First-principles data

* iodide of Millon's base (Hg<sub>2</sub>NI): HSE06 calculated band gap 1.52 eV